Calculated properties

crystal; symmetry; system; experimental value; method; result
Ca2Au6Si3; R-3c; (10-14) face; -; r²SCAN; surface energy per unit area 0.78 J/m²
cubic ZnS; -; -; -; phonons at Γ and the response to a field (r²SCAN+rVV10); "relative permittivity ε_r (static, AMSET input) 8.4; effective polar phonon frequency in energy units 43 meV"
MgHgSi2P4; I-4; -; -; Boltzmann equation in r²SCAN; "proportion of κ_L due to wave-like phonon tunnelling at 300 K (Boltzmann equation, r2SCAN) 1.66 %; lattice thermal conductivity anisotropy ratio κ_max/κ_min at 300 K (BTE, r2SCAN) 1.02; lattice thermal conductivity along the least conductive direction at 300 K (BTE, r2SCAN) 7.10 W/(m K); average frequency-normalised phonon linewidth at 300 K (Boltzmann transport, r2SCAN) 1.19 %; κ_l,avg at T = 300 K (r²SCAN) 7.22 W/(m K)"
Ag2BeGeO4; Pc; -; -; HSE06; computed bandgap 2.31 eV
Fe7Ti5O18; P1; -; -; r²SCAN+U+rVV10, with HSE06's ε∞; total (electronic + ionic) dielectric constant 21.7
Ba3As2P; P-62m; -; -; r²SCAN+rVV10; formation energy -1.29 eV per atom
Sr4SnN4; P-1; -; -; DD-r²SCANH with spin-orbit coupling; E_g^dir − E_g (DD-r2SCANH) 0.10 eV
Ni2MnTe3; P63/mmc; -; -; r²SCAN+rVV10; volume per atom 20.2 Å³ per atom
Ba2MnTiO5; Ima2; -; -; HSE06, on the structure from r²SCAN+U; clamped-ion dielectric permittivity ε(∞) 4.80
Zn5Te4Se; Imm2; (100) surface; -; r²SCAN+rVV10; surface energy per unit area 0.45 J/m²
BaSr2Y2Cu2PtO10; C2/m; -; -; r²SCAN+U; "crystal density 6.47 g/cm^3; signed distance to the hull of all other phases (positive above) 42 meV atom⁻¹"
CaSn2O3; Pnma; -; -; r²SCAN+rVV10; net magnetic moment μ 0.00 μ_B/atom
Pb2La4I3; P-3m1; -; -; rev-vdW-DF2; "crystal density 6.57 g/cm^3; signed distance to the hull of all other phases (positive above) 16 meV atom⁻¹; N(E_F) 0.32 per eV per atom"
DyTiSbO6; P312; -; -; HSE06; "κ_ph(300 K) along a from HSE06 Boltzmann transport calculations 7.66 W/(m K); BTE-calculated LTC along the b axis at 300 K using HSE06 7.66 W/(m K); lattice thermal cond. κ_latt ∥ c (T = 300 K, HSE06, Boltzmann eq.) 6.33 W/(m K); mean free path above which phonons carry half of the heat at 300 K (Boltzmann transport, HSE06) 45.1 nm; HSE06-BTE average κ_lat at 300 K with no isotope scattering 7.25 W/(m K); Γ_4ph/Γ_total of heat-carrying modes (300 K, BTE, HSE06) 4.9 %"
RePd3; C2/m; -; -; r²SCAN+rVV10; formation energy 0.03 eV per atom
Zr3In2Al; P4/mmm; -; -; phonons alone in r²SCAN, at 300 K; "electron mean free path λ (300 K) 7.6 nm; phonon contribution to the electrical resistivity at 300 K 18.84 μΩ-cm"
BaAu2S2; I41/amd; -; -; r²SCAN+rVV10; "crystal density 7.52 g/cm^3; signed distance to the hull of all other phases (positive above) -37 meV atom⁻¹; atomisation energy per atom 4.27 eV per atom"
InGeTe; R-3m; -; -; vdW-DF3-opt2; "crystal density 5.55 g/cm^3; signed distance to the hull of all other phases (positive above) 41 meV atom⁻¹; N(E_F) 0.03 per eV per atom"
Pr3Ni4Si4; Immm; -; -; revTPSS; volume per atom 17.5 Å³ per atom
Zr3Ru; P4/mmm; (102) surface; -; r²SCAN; E_vac − E_F 4.08 eV
TiGe2O6; C2/c; -; -; strained cells' levels (r²SCAN, without spin-orbit coupling); valence-band deformation potential 0.8 eV
cubic BaZrO3; -; -; band gap = 5.3 eV (cubic perovskite); DD-r²SCANH with spin-orbit coupling; computed bandgap 5.57 eV
Zr2Pd2Au; Cmcm; -; -; the Boltzmann equation for a metal (r²SCAN, scaled by Ziman's formula, with PBEsol's spin-orbit correction); phonon-limited resistivity at 77 K from the Ziman formula (r2SCAN, including any spin-orbit correction) 7.43 μΩ-cm
Hf2ZnN; Cmcm; -; -; r²SCAN+rVV10; bulk modulus 169 GPa